[r²SCAN on HSE06 geometries] ferroelectric orthorhombic hafnium oxide, silicon–vacancy defect pair (Si_Hf–V_O), charge +1, spin 1/2, on the O site with 4 Hf at a mean 2.18 Å, about C1 symmetry, nucleus: Si with 5 O at 1.74 to 1.86 Å, part of the defect, 3.77 Å from the atom with the most spin (remark: the electron may be partly the host's own; the isotropic part lacks core polarization): ²⁹Si a_iso = -7.09 MHz, ²⁹Si dipolar hyperfine coupling T (A∥ = a_iso + 2T) = -0.39 MHz
[transition-state theory on r²SCAN+rVV10 with PBEsol's prefactor] a single Pd adatom at a close-packed step of Ta(110) (remark: this method missed its lab check on barriers; the program warned about an electronic state; the slab's magnetism may be an artefact): interlayer mass-transport rate per path, hopping mechanism, downward, at 25 °C = 1.9e-08 s⁻¹, interlayer mass-transport rate per path, hopping mechanism, downward, at 100 °C = 0.00019 s⁻¹, interlayer mass-transport rate per path, hopping mechanism, downward, at 250 °C = 7.0 s⁻¹, interlayer mass-transport rate per path, hopping mechanism, downward, at 400 °C = 2400 s⁻¹
[optB86b-vdW on r²SCAN geometries] ruthenium monosilicide [Pm-3m], calcium diffusing by the vacancy mechanism, on the Ru sublattice, in a pair with one Ru vacancy (remark: not checked against measurements; may not be converged with the cell's size): solute–vacancy binding energy (positive = attractive) = 0.37 eV
[harmonic transition-state theory on RPBE//rev-vdW-DF2] [CH3][N]1[Si]2[N]([CH3])[C]12[CH3]* → cyclo[C(CH3)N(CH3)SiN(CH3)]* on ruthenium (10-11) (remark: a bond is so stretched that an adsorbate may be little more than its pieces; further bonds break past the saddle): log10 of the forward rate coefficient in s⁻¹ at 200 °C = 11.5, log10 of the forward rate coefficient in s⁻¹ at 300 °C = 11.7, log10 of the forward rate coefficient in s⁻¹ at 400 °C = 12.0
[DFT (PBEsol)] a 5-atom Au cluster on monolayer MoTe2, unreacted with the surface (remark: the same calculation in r2SCAN+rVV10 missed its lab check; the program warned about an electronic state; the flat form isn't level): heaped or upright minus flat-lying energy difference = 0.12 eV
[ωB97X-D3(BJ)] protolytic elimination of HCl from ZrCl2I2 + HI to form ZrClI3 in the gas phase: distance between the newly bonded Zr and I atoms in the first product = 2.64 Å, MBO of the newly formed Zr–I bond in product 1 = 1.22, Hirshfeld partial charge on the Zr atom of the first product = 0.41 e, H-Cl distance (new bond, second product) = 1.28 Å, second-product Mayer bond order for the newly created H–Cl bond = 0.99
[DFT (PBEsol)] clean (111) surface of iridium, band of the symmetric C-H stretch of CH2 bonded to C and Ir (one mode per cell) at the reacting site after the step Ru(EtCp)2 → C14H17Ru* + H* (Ru(EtCp)2 dissociates at a C-H bond of an ethyl's CH3), 1.0 nm² per periodic cell (remark: the product may have lower forms): average interatomic distance in the bonds that stretch = 1.107 Å
[DFT (r2SCAN)] ditantalum nitride [P-31m], sulfur trapped by the nitrogen vacancy, energetically preferred inequivalent N site, S surrounded by 6 Ta, with vacancy formation, μ(S) set by H2S giving off H2, removed N relative to the element (remark: not checked against measurements): energy of solution ΔE_sol (ZPE not included) = 3.65 eV, dissolution energy including zero-point vibrational energy = 3.60 eV